Simulation summary

Al(CH3)2Cl on the Al/Ir-terminated (110) surface of IrAl at an initial PF3 coverage of 2.9 nm⁻², lateral cell area: 1.02 nm² / r2SCAN+rVV10//rev-vdW-DF2 (remark: the same calculation in rev-vdW-DF2 missed its lab check on clean surfaces; a bond is so stretched that an adsorbate may be little more than its pieces; it may split as it lands) / adsorption energy E_ads (negative = bound) -2.02 eV / adsorption energy penalty vs. the clean surface (positive = weaker binding) 0.19 eV
ZrCl4 on the bare Si(111) (2×2) adatom–rest-atom surface, adsorbed as the whole molecule, 0.65 per square nanometre / RPBE-D3//r2SCAN+rVV10 (remark: the same calculation in r2SCAN+rVV10 missed its lab check; partly dissociated, with a bond stretched by over 18%; at best metastable, as a reacted form is lower in r2SCAN+rVV10) / adsorption energy (negative if bound) -1.10 eV
acetic acid adsorbed on Ge(111), with one Cl on each top Ge atom, adsorbed as the whole molecule, 0.80 per square nanometre / r2SCAN+rVV10 in VASP (remark: not checked against measurements) / adsorption energy (negative if bound) -0.25 eV
CoCp2 adsorbed on hydroxylated bixbyite Y2O3(111), with 3.1 bridging OH per nm², adsorbed as the whole molecule, 0.52 per square nanometre / ωB97M-V//r2SCAN+rVV10 (remark: not checked against measurements) / adsorption energy (negative if bound) -0.99 eV